Simulation summary

Formula  Space group  Functional  Formation energy per atom [eV per atom]
Ni3Cd2Ga  P4/mmm  MACE-MPA-0 (machine-learned potential)  -0.12